Simulation summary

an adlayer of atomic F on Ni/Si-terminated NiSi(010) (axes b < a < c) (1.16 nm² cell) was studied in r2SCAN+rVV10//rev-vdW-DF2 (remark: not checked against measurements; the surface itself rearranges; at best metastable in rev-vdW-DF2; may be far too high, as forms that rebuild the surface were set aside), where its mean formation energy per adsorbate (13.9 per nm², against F2(g)) equals -3.97 eV and its mean formation energy per adsorbate (14.7 per nm², against F2(g)) equals -3.85 eV.

an adlayer of NH2 on the Al-terminated (110) surface of Al3Ta (in-plane cell area 1.4 nm²) was studied in r2SCAN+rVV10//rev-vdW-DF2 (remark: not checked against measurements; the surface itself rearranges; at best metastable in rev-vdW-DF2; may be far too high, as forms that rebuild the surface were set aside), where its mean formation energy per adsorbate (15.8 per nm², against NH3(g) and H2(g)) equals -0.32 eV.

Within r2SCAN+rVV10//rev-vdW-DF2, an adlayer of dmpd on Ru(10-15) (1.69 nm² cell, dmpd: 2,4-dimethylpentadienyl) (remark: not checked against measurements) is found to have a mean formation energy per adsorbate (0.6 per nm², against CH4(g) and H2(g)) of 3.54 eV, a mean formation energy per adsorbate (1.2 per nm², against CH4(g) and H2(g)) of 3.73 eV, a mean formation energy per adsorbate (1.8 per nm², against CH4(g) and H2(g)) of 4.18 eV and a mean formation energy per adsorbate (2.4 per nm², against CH4(g) and H2(g)) of 4.69 eV.

Within RPBE//rev-vdW-DF2, adsorbed I atoms on the Si-terminated RhSi(011) facet, MnP prototype, axis order b < a < c (in-plane cell area 1.58 nm²) (remark: not checked against measurements; lies above a mixture of thinner and denser layers in rev-vdW-DF2) is found to have a mean formation energy per adsorbate (8.2 per nm², against I2(g)) of -0.58 eV and a mean formation energy per adsorbate (8.8 per nm², against I2(g)) of -0.49 eV.

Within optB88-vdW//rev-vdW-DF2, Cl/C49-TiSi2(021) (atomic adlayer, Si-terminated substrate, a < c < b) (in-plane cell area 1.36 nm²) (remark: not checked against measurements; the surface itself rearranges) is found to have a mean formation energy per adsorbate (8.8 per nm², against Cl2(g)) of -2.07 eV.

Within RPBE//rev-vdW-DF2, an adlayer of atomic C on Si-terminated HfSi(210) (axes b < c < a) (1.07 nm² cell) (remark: not checked against measurements; the surface itself rearranges) is found to have a mean formation energy per adsorbate (0.9 per nm², against CH4(g) and H2(g)) of 2.54 eV, a mean formation energy per adsorbate (3.7 per nm², against CH4(g) and H2(g)) of 2.50 eV, a mean formation energy per adsorbate (5.6 per nm², against CH4(g) and H2(g)) of 2.44 eV, a mean formation energy per adsorbate (7.5 per nm², against CH4(g) and H2(g)) of 2.44 eV, a mean formation energy per adsorbate (8.4 per nm², against CH4(g) and H2(g)) of 2.44 eV and a mean formation energy per adsorbate (11.2 per nm², against CH4(g) and H2(g)) of 2.54 eV.

OH* on Ru/Si-terminated RuSi(110) (CsCl-type) (in-plane cell area 0.97 nm²) was studied in optB88-vdW//rev-vdW-DF2 (remark: not checked against measurements), where its mean formation energy per adsorbate (1.0 per nm², against H2O(g) and H2(g)) equals -0.59 eV, its mean formation energy per adsorbate (4.1 per nm², against H2O(g) and H2(g)) equals -0.63 eV, its mean formation energy per adsorbate (6.2 per nm², against H2O(g) and H2(g)) equals -0.61 eV, its mean formation energy per adsorbate (8.2 per nm², against H2O(g) and H2(g)) equals -0.60 eV and its mean formation energy per adsorbate (10.3 per nm², against H2O(g) and H2(g)) equals -0.53 eV.

Within r2SCAN+rVV10//rev-vdW-DF2, an adlayer of SiF on the Si-terminated (10-12) surface of NbSi2 (in-plane cell area 1.53 nm²) (remark: not checked against measurements; the surface itself rearranges; at best metastable in rev-vdW-DF2; lies above a mixture of thinner and denser layers in rev-vdW-DF2) is found to have a mean formation energy per adsorbate (12.4 per nm², against HF(g), SiH4(g) and H2(g)) of -1.25 eV.

Within RPBE//rev-vdW-DF2, the nitrogen adatom layer on (010)-oriented ScSi with Sc/Si surface termination (axes chosen so that c < a < b) (in-plane cell area 1.16 nm²) (remark: not checked against measurements; the surface itself rearranges; lies above a mixture of thinner and denser layers in rev-vdW-DF2) is found to have a mean formation energy per adsorbate (6.9 per nm², against N2(g)) of -0.74 eV and a mean formation energy per adsorbate (8.6 per nm², against N2(g)) of -0.78 eV.

Within optB88-vdW//rev-vdW-DF2, an adlayer of SiH3 on the Si-terminated (110) surface of Mo3Si (in-plane cell area 1.35 nm²) (remark: not checked against measurements; at best metastable in rev-vdW-DF2) is found to have a mean formation energy per adsorbate (8.9 per nm², against SiH4(g) and H2(g)) of -0.14 eV.

Within r2SCAN+rVV10//rev-vdW-DF2, the SiCl overlayer on tetragonal MoSi2(110) (mixed Mo/Si termination) (in-plane cell area 1.25 nm²) (remark: not checked against measurements) is found to have a mean formation energy per adsorbate (0.8 per nm², against SiH4(g), HCl(g) and H2(g)) of -1.62 eV, a mean formation energy per adsorbate (3.2 per nm², against SiH4(g), HCl(g) and H2(g)) of -1.55 eV, a mean formation energy per adsorbate (5.6 per nm², against SiH4(g), HCl(g) and H2(g)) of -1.57 eV, a mean formation energy per adsorbate (7.2 per nm², against SiH4(g), HCl(g) and H2(g)) of -1.53 eV and a mean formation energy per adsorbate (8.0 per nm², against SiH4(g), HCl(g) and H2(g)) of -1.47 eV.

an adlayer of NH on Ni(111) (0.85 nm² cell) was studied in r2SCAN+rVV10//rev-vdW-DF2 (remark: not checked against measurements; the surface itself rearranges), where its mean formation energy per adsorbate (11.8 per nm², against NH3(g) and H2(g)) equals 0.31 eV, its mean formation energy per adsorbate (13.0 per nm², against NH3(g) and H2(g)) equals 0.45 eV and its mean formation energy per adsorbate (14.2 per nm², against NH3(g) and H2(g)) equals 0.61 eV.

Within optB88-vdW//rev-vdW-DF2, adsorbed layer of H atoms on Co(0001) (in-plane cell area 0.85 nm²) (remark: not checked against measurements) is found to have a mean formation energy per adsorbate (16.5 per nm², against H2(g)) of -0.42 eV, a mean formation energy per adsorbate (18.8 per nm², against H2(g)) of -0.42 eV, a mean formation energy per adsorbate (21.2 per nm², against H2(g)) of -0.33 eV and a mean formation energy per adsorbate (23.5 per nm², against H2(g)) of -0.26 eV.

an atomic O adlayer on N-terminated ε-TaN(10-11) (in-plane cell area 1.12 nm²) was studied in optB88-vdW//rev-vdW-DF2 (remark: not checked against measurements; the surface itself rearranges; at best metastable in rev-vdW-DF2; may be far too high, as forms that rebuild the surface were set aside), where its mean formation energy per adsorbate (21.4 per nm², against O2(g)) equals -2.42 eV.

Within RPBE//rev-vdW-DF2, CH3C(ads) on Ir(111) (in-plane cell area 1.03 nm²) (remark: a forced packing, past saturation) is found to have a mean formation energy per adsorbate (10.7 per nm², against CH4(g) and H2(g)) of 2.53 eV and a mean formation energy per adsorbate (11.6 per nm², against CH4(g) and H2(g)) of 2.85 eV.

Within optB88-vdW//rev-vdW-DF2, Al-terminated Al3Ti(110) with an adlayer of N atoms (in-plane cell area 1.4 nm²) (remark: not checked against measurements) is found to have a mean formation energy per adsorbate (0.7 per nm², against N2(g)) of -1.47 eV.

Within r2SCAN+rVV10//rev-vdW-DF2, an adlayer of CH3C on the Al-terminated (100) surface of RuAl (in-plane cell area 1.07 nm²) (remark: not checked against measurements) is found to have a mean formation energy per adsorbate (7.4 per nm², against CH4(g) and H2(g)) of 3.02 eV and a mean formation energy per adsorbate (8.4 per nm², against CH4(g) and H2(g)) of 3.04 eV.

Within optB88-vdW//rev-vdW-DF2, Si-terminated Mo5Si3(110) with an adlayer of O atoms (in-plane cell area 1.01 nm²) (remark: not checked against measurements; lies above a mixture of thinner and denser layers in rev-vdW-DF2) is found to have a mean formation energy per adsorbate (11.9 per nm², against O2(g)) of -3.45 eV.

the Si-terminated (210) surface of TiSi (indexed with b < c < a) with a layer of adsorbed N atoms (in-plane cell area 0.97 nm²) was studied in rev-vdW-DF2 (remark: not checked against measurements), where its mean formation energy per adsorbate (1.0 per nm², against N2(g)) equals -1.21 eV, its mean formation energy per adsorbate (4.1 per nm², against N2(g)) equals -1.21 eV, its mean formation energy per adsorbate (6.2 per nm², against N2(g)) equals -1.11 eV and its mean formation energy per adsorbate (8.2 per nm², against N2(g)) equals -1.05 eV.

an adlayer of CN on the Si-terminated (111) surface of NiSi2 (in-plane cell area 1.15 nm²) was studied in RPBE//rev-vdW-DF2 (remark: not checked against measurements; the surface itself rearranges; may be far too high, as forms that rebuild the surface were set aside), where its mean formation energy per adsorbate (15.6 per nm², against CH4(g), NH3(g) and H2(g)) equals 3.58 eV.

Within r2SCAN+rVV10//rev-vdW-DF2, an adlayer of atomic Pt on Si-terminated PtSi(011) (axes b < a < c) (1.58 nm² cell) (remark: not checked against measurements; the surface itself rearranges; at best metastable in rev-vdW-DF2; lies above a mixture of thinner and denser layers in rev-vdW-DF2; may be far too high, as forms that rebuild the surface were set aside) is found to have a mean formation energy per adsorbate (13.3 per nm², against Pt(s)) of 0.05 eV, a mean formation energy per adsorbate (15.2 per nm², against Pt(s)) of 0.04 eV and a mean formation energy per adsorbate (15.8 per nm², against Pt(s)) of 0.05 eV.

Within rev-vdW-DF2, an adlayer of SiF on W(110) (1.14 nm² cell) (remark: the program warned about an electronic state) is found to have a mean formation energy per adsorbate (13.2 per nm², against HF(g), SiH4(g) and H2(g)) of -2.13 eV.

an adlayer of CH3O on Al-terminated θ-CuAl2(001) (1.46 nm² cell) was studied in RPBE//rev-vdW-DF2 (remark: not checked against measurements; the surface itself rearranges; at best metastable in rev-vdW-DF2), where its mean formation energy per adsorbate (8.9 per nm², against CH4(g), H2O(g) and H2(g)) equals 0.59 eV.

Within r2SCAN+rVV10//rev-vdW-DF2, an adlayer of CHC on Si-terminated IrSi(011) (axes b < a < c) (1.57 nm² cell) (remark: not checked against measurements) is found to have a mean formation energy per adsorbate (0.6 per nm², against CH4(g) and H2(g)) of 3.28 eV, a mean formation energy per adsorbate (2.5 per nm², against CH4(g) and H2(g)) of 3.23 eV and a mean formation energy per adsorbate (10.2 per nm², against CH4(g) and H2(g)) of 4.11 eV.